Computed values

Compound  Symmetry  Theory  Result
Ba$_{2}$ZnScB$_{3}$O$_{9}$  P$\bar{1}$, #2  r²SCAN  hole effective mass m$_{h}$* at 13° to the [01$\bar{1}$] axis 6.9 m_e; hole effective mass at 27° from the normal to the bc plane 18 m_e; hole effective mass m$_{h}$* at 8° to the [1$\bar{1}$$\bar{1}$] axis 29 m_e
ScMo2Fe9  R-3m  r²SCAN  magnetisation μ$_{0M}$ 1.49 T; electron spin polarisation at ε$_{F}$ 25 %
Li3CeAs2  P-3m1  HSE06  calculated minimum direct energy gap 1.37 eV
TiVMn2  P4/mmm  r²SCAN  Ti 3d projected DOS at the Fermi level (states/eV per Ti atom) 0.85; V 3d projected DOS at the Fermi level (states/eV per V atom) 0.46; Mn 3d projected DOS at the Fermi level (states/eV per Mn atom) 0.73
BiO$_{2}$  Pmc2$_{1}$, #26  r²SCAN  heat of formation -0.96 eV per atom
BaSr3  P4/mmm  r²SCAN  bulk modulus B 11 GPa
VInK$_{2}$Br$_{6}$  P$\bar{1}$, #2  r2SCAN+U+rVV10  heat of formation -1.33 eV per atom
Zn$_{2}$Pt$_{2}$Zr  P2$_{1}$/m, #11  r²SCAN  DOS at E$_{F}$ with SOC 0.34 per eV per atom; cohesive energy including spin-orbit coupling 4.54 eV per atom